1. monoclinic B₃InSb₄ (Cm, #8): OFR2 (remark: doubtful: it includes the strain energy of another functional's geometry) energy of formation 0.37 eV per atom
2. orthorhombic Au₂GeTe₃ (Cmc2₁, #36): HSE06+D3(BJ) (remark: doubtful: the cells may differ in a second way, such as a distortion that only some of them made, so their differences needn't come from the stated change) energy of formation 0.04 eV per atom
3. Ag2TeCl6 (R-3): HSE06+D3(BJ) energy of formation -0.63 eV per atom
4. monoclinic strontium gold oxide SrAuO₂ (C2/m, #12): TM energy of formation -1.58 eV per atom
5. triclinic AlCaCl₅FIn (P1, #1): r²SCAN energy of formation -2.17 eV per atom
6. MnInAl2 (I4/mmm): HSE06 (remark: doubtful) energy of formation 0.05 eV per atom
7. K2Pb2Se3 (C2/m): PBEsol energy of formation -0.74 eV per atom
8. trigonal Mg-Sc-Hf compound MgScHf (P3m1, #156): PET-MAD-S 1.6 (machine-learned potential) energy of formation 0.05 eV per atom
9. monoclinic Cd₃Mg₂S₂Se₃ (Cm, #8): SCAN+rVV10 (remark: doubtful: it includes the strain energy of another functional's geometry) energy of formation -1.04 eV per atom
10. orthorhombic CN₄Si₂ (Aea2, #41): PBEsol energy of formation -0.73 eV per atom
11. Ba2FeO2F2 (I4/mmm): HSE06 energy of formation -2.90 eV per atom
12. cubic sodium tantalum niobium oxide Na₄Ta₃NbO₁₂ (Im3̄m, #229): PBEsol energy of formation -2.65 eV per atom